First-principles data

DFT-r2SCAN gives LiVO2Cl2 (P2_1, No. 4) an in-plane conduction-band effective mass of 1.9 m₀, a DOS effective mass md* of the conduction band of 4.6 m₀, an effective DOS Nc (T = 300 K) of 2.5e+20 cm^-3, a gap to the next-higher conduction band of 0.01 eV, a valence-band hole effective mass of 1.4 m₀ and an intralayer hole effective mass of 0.98 m₀. r²SCAN+rVV10 gives C14H14CoN2O8 (P-1, No. 2) an in-plane conduction-band effective mass of 3.1 m₀, a DOS effective mass md* of the conduction band of 4.0 m₀, an effective DOS Nc (T = 300 K) of 2e+20 cm^-3, an energy offset of the next same-spin conduction band of 0.23 eV, a hole density-of-states effective mass of 18 m₀ and a valence-band effective DOS at 300 K of 1.9e+21 cm^-3. r²SCAN+rVV10 predicts that Sn2TeS3 (C2/m, No. 12) has an in-plane conduction-band effective mass of 0.38 m₀, a DOS effective mass md* of the conduction band of 0.79 m₀, an effective DOS Nc (T = 300 K) of 1.8e+19 cm^-3, a gap to the next-higher conduction band of 0.02 eV, a valence-band hole effective mass of 0.64 m₀ and an intralayer hole effective mass of 0.55 m₀. r²SCAN+rVV10 gives Rh2TeSeBr2 (Cm, No. 8) an in-plane conduction-band effective mass of 0.39 m₀, a DOS effective mass md* of the conduction band of 0.84 m₀, an effective DOS Nc (T = 300 K) of 1.9e+19 cm^-3, a gap to the next-higher conduction band of 0.41 eV, a valence-band hole effective mass of 1.4 m₀ and an intralayer hole effective mass of 1.6 m₀. r²SCAN+rVV10 predicts that Tl2ZrI4Cl2 (C2/m) has an in-plane conduction-band effective mass of 1.1 m₀, a DOS effective mass md* of the conduction band of 1.4 m₀, an effective DOS Nc (T = 300 K) of 4e+19 cm^-3, a gap to the next-higher conduction band of 0.43 eV, a valence-band hole effective mass of 0.95 m₀ and an intralayer hole effective mass of 0.86 m₀. r²SCAN+rVV10 gives PaOCl (C2/m, No. 12) an in-plane conduction-band effective mass of 2.2 m₀, a DOS effective mass md* of the conduction band of 6.4 m₀, an effective DOS Nc (T = 300 K) of 4e+20 cm^-3, an energy offset of the next same-spin conduction band of 0.06 eV, a valence-band hole effective mass of 17 m₀ and an intralayer hole effective mass of 11 m₀. r²SCAN+rVV10 gives thallium fluoride (Pbcm, No. 57) an in-plane conduction-band effective mass of 0.33 m₀, a DOS effective mass md* of the conduction band of 1.0 m₀, an effective DOS Nc (T = 300 K) of 2.6e+19 cm^-3, a gap to the next-higher conduction band of 0.00 eV, a valence-band hole effective mass of 2.3 m₀ and an intralayer hole effective mass of 2.1 m₀. r²SCAN+rVV10 predicts that C16H20Mo6N6O22Zn (P-1, No. 2) has an in-plane conduction-band effective mass of 1.8 m₀, a DOS effective mass md* of the conduction band of 5.8 m₀, an effective DOS Nc (T = 300 K) of 3.5e+20 cm^-3, a gap to the next-higher conduction band of 0.00 eV, a valence-band hole effective mass of 25 m₀ and an intralayer hole effective mass of 19 m₀. r²SCAN+rVV10 gives LuBr2Cl (C2, No. 5) an in-plane conduction-band effective mass of 0.89 m₀, a DOS effective mass md* of the conduction band of 1.1 m₀, an effective DOS Nc (T = 300 K) of 2.8e+19 cm^-3, a gap to the next-higher conduction band of 0.35 eV, a valence-band hole effective mass of 1.7 m₀ and an intralayer hole effective mass of 3.5 m₀. r²SCAN+rVV10 predicts that Zn(H2PO4)2·2H2O (P2_1/c, No. 14) has an in-plane conduction-band effective mass of 0.48 m₀, a DOS effective mass md* of the conduction band of 0.49 m₀, an effective DOS Nc (T = 300 K) of 8.6e+18 cm^-3, a gap to the next-higher conduction band of 1.65 eV, a valence-band hole effective mass of 4.4 m₀ and an intralayer hole effective mass of 3.3 m₀. r²SCAN+U+rVV10 gives TlFe2PdCl8 (C2/m, No. 12) an in-plane conduction-band effective mass of 5.8 m₀, a DOS effective mass md* of the conduction band of 12 m₀, an effective DOS Nc (T = 300 K) of 1.1e+21 cm^-3, an energy offset of the next same-spin conduction band of 0.00 eV, a valence-band hole effective mass of 2.3 m₀ and an intralayer hole effective mass of 1.8 m₀. r²SCAN+rVV10 predicts that Y(SeH)Se (Pmn2_1, No. 31) has an in-plane conduction-band effective mass of 0.71 m₀, a DOS effective mass md* of the conduction band of 1.8 m₀, an effective DOS Nc (T = 300 K) of 6e+19 cm^-3, a gap to the next-higher conduction band of 0.00 eV, a valence-band hole effective mass of 0.92 m₀ and an intralayer hole effective mass of 1.3 m₀. r²SCAN+rVV10 predicts that Zr(HPO4)2·H2O (P21/c) has an in-plane conduction-band effective mass of 6.7 m₀, a DOS effective mass md* of the conduction band of 12 m₀, an effective DOS Nc (T = 300 K) of 1e+21 cm^-3, a gap to the next-higher conduction band of 0.00 eV, a valence-band hole effective mass of 8.0 m₀ and an intralayer hole effective mass of 5.4 m₀. r²SCAN+rVV10 gives In2(O2)F6 (Fmmm) an in-plane conduction-band effective mass of 0.58 m₀, a DOS effective mass md* of the conduction band of 0.62 m₀, an effective DOS Nc (T = 300 K) of 1.2e+19 cm^-3, an energy offset of the next same-spin conduction band of 0.34 eV, a ΔE from CBM to opposite-spin CBM of 0.03 eV and a hole density-of-states effective mass of 23 m₀. r²SCAN+rVV10 gives Cs3Ca2H7 (Cmmm, No. 65) an in-plane conduction-band effective mass of 0.48 m₀, a DOS effective mass md* of the conduction band of 0.71 m₀, an effective DOS Nc (T = 300 K) of 1.5e+19 cm^-3, a gap to the next-higher conduction band of 0.57 eV, a valence-band hole effective mass of 1.1 m₀ and an intralayer hole effective mass of 0.92 m₀. r²SCAN+rVV10 predicts that CuNi(CN)4 (Cmcm) has an in-plane conduction-band effective mass of 6.7 m₀, a DOS effective mass md* of the conduction band of 14 m₀, an effective DOS Nc (T = 300 K) of 1.3e+21 cm^-3, an energy offset of the next same-spin conduction band of 0.00 eV, a valence-band hole effective mass of 6.0 m₀ and a hole density-of-states effective mass of 15 m₀. DFT-r2SCAN gives InGeF5 (Immm, No. 71) an in-plane conduction-band effective mass of 0.89 m₀, a DOS effective mass md* of the conduction band of 1.4 m₀, an effective DOS Nc (T = 300 K) of 4.1e+19 cm^-3, a gap to the next-higher conduction band of 1.78 eV, a valence-band hole effective mass of 1.5 m₀ and an intralayer hole effective mass of 1.0 m₀. r²SCAN+rVV10 predicts that SrSn2O3 (Pcca, No. 54) has an in-plane conduction-band effective mass of 0.74 m₀, a DOS effective mass md* of the conduction band of 1.7 m₀, an effective DOS Nc (T = 300 K) of 5.7e+19 cm^-3, a gap to the next-higher conduction band of 0.00 eV, a valence-band hole effective mass of 2.9 m₀ and an intralayer hole effective mass of 3.7 m₀. r²SCAN+rVV10 predicts that CrTe2I (C2/m) has an in-plane conduction-band effective mass of 1.0 m₀, a DOS effective mass md* of the conduction band of 4.2 m₀, an effective DOS Nc (T = 300 K) of 2.2e+20 cm^-3, an energy offset of the next same-spin conduction band of 0.02 eV, a valence-band hole effective mass of 0.44 m₀ and an intralayer hole effective mass of 0.53 m₀. r²SCAN+rVV10 gives HgHI (C2, No. 5) an in-plane conduction-band effective mass of 0.58 m₀, a DOS effective mass md* of the conduction band of 1.5 m₀, an effective DOS Nc (T = 300 K) of 4.7e+19 cm^-3, a gap to the next-higher conduction band of 1.31 eV, a valence-band hole effective mass of 4.9 m₀ and an intralayer hole effective mass of 4.2 m₀. r²SCAN+rVV10 gives PdH2S4O14 (P21/c) an in-plane conduction-band effective mass of 36 m₀, a DOS effective mass md* of the conduction band of 16 m₀, an effective DOS Nc (T = 300 K) of 1.6e+21 cm^-3, an energy offset of the next same-spin conduction band of 0.00 eV, a ΔE from CBM to opposite-spin CBM of 3.15 eV and a valence-band hole effective mass of 4.0 m₀. r²SCAN+U+rVV10 gives TiIBr (Pmn2_1, No. 31) an in-plane conduction-band effective mass of 3.9 m₀, a DOS effective mass md* of the conduction band of 5.5 m₀, an effective DOS Nc (T = 300 K) of 3.3e+20 cm^-3, an energy offset of the next same-spin conduction band of 0.01 eV, a valence-band hole effective mass of 6.5 m₀ and an intralayer hole effective mass of 4.4 m₀. r²SCAN+rVV10 predicts that Hg2RuBr8 (P-1, No. 2) has an in-plane conduction-band effective mass of 4.3 m₀, a DOS effective mass md* of the conduction band of 4.9 m₀, an effective DOS Nc (T = 300 K) of 2.7e+20 cm^-3, an energy offset of the next same-spin conduction band of 0.28 eV, a valence-band hole effective mass of 15 m₀ and an intralayer hole effective mass of 15 m₀. r²SCAN+rVV10 gives DyPSeS3 (P-1, No. 2) an in-plane conduction-band effective mass of 0.73 m₀, a DOS effective mass md* of the conduction band of 1.7 m₀, an effective DOS Nc (T = 300 K) of 5.6e+19 cm^-3, a gap to the next-higher conduction band of 0.41 eV, a valence-band hole effective mass of 1.4 m₀ and an intralayer hole effective mass of 1.4 m₀.